Calculated properties

Compound	Symmetry	Case	Method	Result	lab value
LaCoO3	R-3c	-	WC	calculated bandgap 0.00 eV	band gap = 0.3 eV
CsCl-type CsAu	Pm-3m, no. 221	uniaxially strained by -1.2% along [001]	PBE	density ρ 6.598 g/cc; average nearest-neighbor distance 3.778 Å; d_min(Au–first shell) 3.778 Å; longest Au bond length in the first coordination shell 3.778 Å; mean transverse normal strain 0.290 %	unstrained CsAu (CsCl type, Pm-3m): density = 7.065 g/cm³